RPBE ΔSCF on r²SCAN+rVV10 geometries run on Ir(111)-(2×2) with 0.25 ML of O in fcc sites, surface Ir atom (bonded to 9 Ir, and to N of the adsorbate; 1.2 Å below the adsorbate-free surface's top heavy atom) beside intact adsorbed MeNH2, coverage 0.98 per nm² (remark: its lab check passed, but had no case like this) finished: Ir 4f7/2 BE (vs. EF, one-point calibration to experiment) = 60.54 eV, Ir 4f7/2 core-level shift with respect to the substrate line = -0.27 eV